1. the reaction Ru(cymene)(chd)* → Ru(chd)* + cymene* on Ru(0001) precovered with 5.0 H per nm², 1.59 nm² cell, chd: 1,3-cyclohexadiene, cymene: p-cymene: r2SCAN+rVV10//rev-vdW-DF2 (remark: the same calculation in rev-vdW-DF2 missed its lab check on clean surfaces' barriers; the search may have missed a lower arrangement of the layer; any barrier to entering the layer is left out; DFT didn't follow the whole path) energy of the transition state relative to the gas-phase reactant -1.13 eV
2. reaction Mo(CH2CHCH2)Cp(CO)2* → MoCp(CO)2* + CH2CHCH2* on Mo(321): optB88-vdW//rev-vdW-DF2 (remark: the same calculation in rev-vdW-DF2 missed its lab check; DFT didn't follow the whole path) energy of the transition state relative to the gas-phase reactant -4.58 eV
3. reaction Co(acac)3* → Co(acac)2* + acac* on Co/Si-terminated CoSi(100) precovered with 2.6 CH3 per nm², 1.56 nm² cell, acac: acetylacetonate: optB88-vdW//rev-vdW-DF2 (remark: the same calculation in rev-vdW-DF2 missed its lab check on clean surfaces' barriers; the surface itself rearranges; any barrier to entering the layer is left out; DFT didn't follow the whole path; an earlier saddle may be higher) energy of the transition state relative to the gas-phase reactant -0.93 eV
4. reaction chd* → cyclo[CH2CHCHCHCHCH]* + H* on Ir(111) precovered with 1.9 hfac per nm², 1.61 nm² cell, chd: 1,3-cyclohexadiene, hfac: hexafluoroacetylacetonate: r2SCAN+rVV10//rev-vdW-DF2 (remark: the same calculation in rev-vdW-DF2 missed its lab check on clean surfaces' barriers; any barrier to entering the layer is left out) energy of the transition state relative to the gas-phase reactant -2.58 eV
5. cleavage of SiHCl₃* into SiCl₃* + H* on a tetragonal MoSi₂(112) slab terminated by Si and pre-covered by 1.8 C₆H₆ per nm², cell cross-section 1.65 nm^2: RPBE//rev-vdW-DF2 (remark: any barrier to entering the layer is left out; only an estimate, as no saddle converged) energy of the transition state relative to the gas-phase reactant 1.00 eV
6. reaction Rh(acac)(cod)* → Rh(acac)* + cod* on Rh(111) precovered with 23.5 B per nm², 1.57 nm² cell, acac: acetylacetonate, cod: 1,5-cyclooctadiene: rev-vdW-DF2 (remark: this method missed its lab check on clean surfaces' barriers; the layer has a lower arrangement that the search missed; the barrier may be far too high, as the path may not begin at the reactant's lowest pose; the surface itself rearranges; the layer rearranges into a higher form than its reference, and a lower one may exist; the search may have missed a lower arrangement of the layer; the path may rise further; only an estimate, as no saddle converged) energy of the transition state relative to the gas-phase reactant -1.96 eV
7. the reaction Al(acac)Cl2* → Al(acac)Cl* + Cl* on Al-terminated NiAl(100), acac: acetylacetonate: RPBE//rev-vdW-DF2 energy of the transition state relative to the gas-phase reactant -1.51 eV
8. reaction Si2Cl6* → 2 SiCl3* on Ni/Si-terminated NiSi(111) precovered with 1.9 Me-amd per nm², 1.54 nm² cell, Me-amd: N,N'-dimethylacetamidinate: RPBE//rev-vdW-DF2 (remark: the search may have missed a lower arrangement of the layer; only an estimate, as no saddle converged) energy of the transition state relative to the gas-phase reactant 1.85 eV
9. SiH₃N(CH₃)₂(ads) → N(CH₃)₂(ads) + SiH₃(ads) on the Si-terminated (111) surface of NiSi₂ at a CH₂CHCH₂ precoverage of 5.2 nm⁻², cell cross-section 1.15 nm^2: RPBE//rev-vdW-DF2 (remark: the layer has a lower arrangement that the search missed; the barrier may be too high, as the path starts above the reactants' lowest state; the surface itself rearranges; the search may have missed a lower arrangement of the layer; the path may rise further; only an estimate, as no saddle converged) energy of the transition state relative to the gas-phase reactant 3.79 eV
10. the reaction Sc(N(CH3)2)3* → Sc(N(CH3)2)2* + N(CH3)2* on Al/Sc-terminated Al3Sc(111) precovered with 15.3 Al per nm², 2.03 nm² cell: r2SCAN+rVV10//rev-vdW-DF2 (remark: the same calculation in rev-vdW-DF2 missed its lab check on clean surfaces' barriers; the surface itself rearranges; only an estimate, as no saddle converged) energy of the transition state relative to the gas-phase reactant -3.27 eV, energy of the transition state less that on the clean surface, both relative to the gas -1.07 eV
11. cleavage of WOF₄* into WOF₃* + F* on a tetragonal WSi₂(112) slab terminated by Si and pre-covered by 3.2 N(CH₃)₂ per nm², cell cross-section 1.24 nm^2: RPBE//rev-vdW-DF2 (remark: any barrier to entering the layer is left out; DFT didn't follow the whole path) energy of the transition state relative to the gas-phase reactant 1.02 eV
12. the reaction SiH3N(CH3)2* → N(CH3)2* + SiH3* on Si-terminated Mo3Si(110) precovered with 3.7 PF3 per nm², 1.35 nm² cell: rev-vdW-DF2 (remark: this method missed its lab check on clean surfaces' barriers) energy of the transition state relative to the gas-phase reactant 0.00 eV, energy of the transition state less that on the clean surface, both relative to the gas 0.73 eV